compound  case  theory  greatest force pulling the departing fragment back [eV/Å]  rise of the departing fragment at the greatest force [Å]
initially clean Al(110) surface with O at a coverage of 1.1 × 10¹⁴ cm⁻²  recoil ejection of AlO from the surface, outward normal recoil on the AlO moiety as a whole, bridging ligands shared with neighbours included, surface coordination 6 Al-Al/2 O-Al, Al 0.43 Å down from the highest atom, 0.90 nm² surface cell, 0 K, 6.105 eV, one trajectory, ejecta defined as the kicked atoms with ligands still bound, less any that have separated  r2SCAN molecular dynamics  2.78  4.40